PBE gives Cd2Zn2S3Se (P3m1) (remark: without LO-TO splitting) a highest phonon wavenumber at q = 0 (without LO–TO splitting) of 311 cm⁻¹.

WC predicts that an atomically thin sheet of CoO2 (uniaxial ΔL/L0 = +1.6% along the in-plane direction orthogonal to a shortest lattice vector) has a density of states N(E) averaged over approximately EF ± 0.2 eV of 0.672 states/eV per atom, a spin polarization ratio near the Fermi energy of -86.01 % and a largest local magnetic moment (spin contribution) of 0.745 Bohr magnetons.

PBE+D3(BJ) gives hexagonal MoReTe4 (P-6m2, No. 187) a net spin moment of 0.08 μB per atom.

r2SCAN predicts that rhombohedral W3Fe (R-3m, No. 166) has a net spin moment of 0.63 μB per atom.